We ran HSE on Li2HoBiS4 (P2/m) (remark: 4f levels left out) and found that its theoretical band gap is 2.66 eV.

We ran r²SCAN on tetragonal Ru$_5$Si$_4$Ta (P4/mmm) and found that its theoretical band gap is 0.00 eV.

We ran HSE on triclinic O$_{14}$P$_4$PbV$_2$ (P-1) and found that its theoretical band gap is 3.19 eV.

When hexagonal GeNi$_3$Te$_2$ (P6$_3$/mmc) is calculated with r²SCAN+rVV10, the theoretical band gap is 0.00 eV.